| Formula | Case | Method | Result |
|---|---|---|---|
| 4H-carborundum | boron-oxygen pair (B<sub>Si</sub>–O<sub>i</sub>), 4H structure, defect charge 0, electron spin 1/2, hexagonal silicon lattice position, roughly C1 symmetry | PBEsol on HSE06 geometries | summed spin population Σρ(B) 0.02 electrons; summed spin population Σρ(C) 0.81 electrons; summed spin population Σρ(O) 0.08 electrons; summed spin population Σρ(Si) 0.09 electrons |
| hexagonal boron nitride | oxygen-on-nitrogen substitution, at the experimental lattice constants, 0 charge state, spin-1/2, near-Cs symmetry | DD-PBE0 on HSE06 geometries | summed spin population Σρ(B) 0.81 electrons; summed spin population Σρ(N) 0.13 electrons; summed spin population Σρ(O) 0.06 electrons |